DFT results

Crystal  Case  Theory  Remark  Result
amorphous InGaZnO4 (cooled at 270 K/ps)  Zn atom (bonded to 4 O; 3.87 Å from the defect) at an O vacancy (charge 0; the missing O was bonded to 1 In, 2 Ga and 1 Zn; nearest metals In at 1.2 Å, Ga at 1.7 Å, Ga at 2.3 Å, Zn at 2.6 Å and In at 3.6 Å)  LAK on r2SCAN geometries  such values missed their lab check; a learned potential made the glass  ⁶⁷Zn quadrupole coupling C_Q (eQV_zz/h) 30.7 MHz
P42/nmc-phase Hf0.5Zr0.5O2 with 3.12% Y and 3.12% Ga cation substitution, compensated by vacancies on 1.56% of the O sites  zero pressure, one Hf15Zr15YGaO63 SQS  r2SCAN+rVV10  -  effective coordination number of Y 7.6; mean Y bond length 2.319 Å; effective coordination number of Hf 6.4; mean Hf bond length 2.127 Å; effective coordination number of Zr 6.6; mean Zr bond length 2.147 Å
clean Mo(110)  reaction Hf(NMe2)4 → C8H23HfN4* + H* (by C-H scission; Hf(NMe2)4 = tetrakis(dimethylamido)hafnium) at a full inhibitor layer of butanal (bound by butanal → C4H7O* + ½ H2; 5.9 per nm²), less one molecule per cell,, supercell area 1.54 nm², p_gas = 10 Pa  transition-state theory on optB88-vdW//r2SCAN+rVV10  not checked against measurements; with estimated vibrations  Arrhenius activation energy of the surface reaction starting from the adsorbed state at 250 °C 2.00 eV; log10(k/s⁻¹) from the adsorbed state at 250 °C -10.2; log10 of the reaction probability per impingement at T = 250 °C -21.3
gas-phase reaction Sb(NEt2)3 → Sb(NEt2)2 + NEt2  -  a collision-limit estimate on CCSD(T)//PBE0-D3(BJ)  not checked against measurements  upper limit of log10 k∞ (k∞ in s⁻¹) at 200 °C -4.8; upper limit of log10 k∞ (k∞ in s⁻¹) at 300 °C -0.3; upper limit of log10 k∞ (k∞ in s⁻¹) at 400 °C 2.9
interstitial H near the interface of amorphous HfO2 on amorphous In3GaZn2O8  6.2 Å into the amorphous HfO2 from interface 2, bonded to 1 O at charge +1, bonded to 3 Hf at charge -1  HSE06  one site in one model; shallow levels aren't counted  charge state stable throughout the band gap of amorphous In3GaZn2O8 1 e
gas-phase oxidative addition of H2O to Ir(acac) giving IrH(acac)(OH)  acac: acetylacetonate  PBE0-D3(BJ)//ωB97X-D3(BJ)  the same calculation in ωB97M-V missed its lab check on activation energies  enthalpy barrier at 298 K with respect to the free reactants on the singlet potential energy surface -64.4 kJ/mol
ion-pair production in the gas phase (e + IrCl(PF3) → Ir(PF3)⁺ + Cl⁻ + e)  -  PBE0-D3(BJ)//ωB97X-D3(BJ)  not checked against measurements  thermochemical reaction threshold ΔE(0 K) 8.18 eV
reaction Rh(CH2CHCH2)3(g) + 51/2 H2O2(g) → Rh(s) + 9 CO2(g) + 33 H2O(g)  -  rev-vdW-DF2  this method missed its lab check, putting depositions too far uphill  ΔEel for the reaction -80.32 eV; Gibbs free energy of reaction at 200 °C and 1 bar partial pressure of each gas -90.76 eV; Gibbs free energy of reaction at 300 °C and 1 bar partial pressure of each gas -92.83 eV; Gibbs free energy of reaction at 400 °C and 1 bar partial pressure of each gas -94.84 eV